Simulation summary

Compound & Symmetry & Case & Theory & Remark & Result \\
\hline
indium gallium zinc oxide (ZnInGaO4) & #160 & Fe substituting for Ga, ordered configuration, charge state 0, spin S = 5/2, n_def = 1 × 10²⁰ cm⁻³ & HSE06 (partly with r²SCAN force constants) + T-matrix and Boltzmann transport & the same calculation in r2SCAN missed its lab check; leaves out scattering by the defect's spin or reorientation; the real, disordered material conducts heat much less well & mean phonon-defect scattering rate (0.5 THz) 0.00081 ns⁻¹; mean phonon-defect scattering rate (1 THz) 0.011 ns⁻¹; mean phonon-defect scattering rate (1.5 THz) 0.052 ns⁻¹; mean phonon-defect scattering rate (2 THz) 0.17 ns⁻¹; mean phonon-defect scattering rate (3 THz) 1.8 ns⁻¹; mean phonon-defect scattering rate (4 THz) 1.2 ns⁻¹ \\
amorphous SiO2 with 4.1 F per nm² & - & etch step (*O)2SiF2 + CH3F(g) → (*O)SiF3 + *OCH3 (CH3F breaking the Si-O back bond), at the Si that starts bonded to F at 1.56, F at 1.58, O at 1.60 and O at 1.61 Å, whose 1.61 Å bond breaks, 1.45 nm² cell & HSE06-D3(BJ)//r²SCAN+rVV10 & r2SCAN+rVV10 missed its lab check on barriers; one patch of a glass that a learned potential made; one site of one small amorphous model; the surface is metastable, as it has a lower form & activation barrier (from the adsorbed state) 2.62 eV; transition-state energy (relative to the separated reactants) 2.33 eV; reverse barrier 2.58 eV; overall barrier (largest rise from any state to a later one) 2.62 eV \\